Calculated properties

ZrMoGe [Pnma], (001) surface, 4.1 Å film
functional: r2SCAN+SOC
density of states within about 0.2 eV of the Fermi level: 0.991 states/eV per atom

HfTi2C2N [P3m1], (11-20) surface, 4.7 Å film
functional: HSE06
density of states within about 0.2 eV of the Fermi level: 0.311 states/eV per atom

half-Heusler PtTbSb
functional: PBEsol
density of states within about 0.2 eV of the Fermi level: 2.683 states/eV per atom
mean Fermi velocity: 0.335 10⁵ m/s
spin polarisation near the Fermi level: -98.34 %
largest spin moment on one atom: 5.918 μB

Au2MgCa, (10-10) slab, thickness: approx. 9 Å, indexing: ordered cell, substitution: Cu for outermost Au
functional: PBEsol
density of states within about 0.2 eV of the Fermi level: 0.453 states/eV per atom

AuZn [P213]
functional: LDA
remark: doubtful
density of states within about 0.2 eV of the Fermi level: 0.252 states/eV per atom

CuAg4, (001) slab, film thickness ca. 11 Å, Miller indices {103} in the underlying tetragonal lattice, Au substitution at the outermost Ag positions
functional: HSE06
density of states within about 0.2 eV of the Fermi level: 0.231 states/eV per atom

GaFeMn2 [Fm-3m, #225], (110) surface plane, 8.2 Å thick
functional: HSE12
density of states within about 0.2 eV of the Fermi level: 0.239 states/eV per atom
spin polarisation near the Fermi level: 15.16 %
largest spin moment on one atom: 4.061 μB

NbWMo4 [Cmm2]
functional: PBEsol
density of states within about 0.2 eV of the Fermi level: 0.505 states/eV per atom

Zn2CuRh3, (010) slab, approximately 13 Å thick, {110} in cubic notation, with gold replacing the outermost copper
functional: r²SCAN
density of states within about 0.2 eV of the Fermi level: 1.095 states/eV per atom

NiRhNb [Amm2, #38], (100) surface plane, 5.8 Å thick
functional: MS0
density of states within about 0.2 eV of the Fermi level: 0.647 states/eV per atom

PtCr [P4/mmm, #123]
functional: HSE06
remark: not the ground state
density of states within about 0.2 eV of the Fermi level: 0.589 states/eV per atom
spin polarisation near the Fermi level: 31.58 %
largest spin moment on one atom: 3.168 μB
measured: PtCr (CuAuI type, P4/mmm): ordered moment = 2.24 μB (for Cr, 300 K, atomically ordered)

Fe3Al2 [Fdd2], (010) surface, 6.1 Å film
functional: r²SCAN
remark: doubtful: the cells may differ in a second way, such as a distortion that only some of them made, so their differences needn't come from the stated change
density of states within about 0.2 eV of the Fermi level: 0.654 states/eV per atom
spin polarisation near the Fermi level: -41.84 %
largest spin moment on one atom: 2.657 μB